BaMgIr (P4/nmm); r2SCAN; Re εr at 633 nm wavelength: 4.3; imaginary part of the dielectric function at 633 nm: 20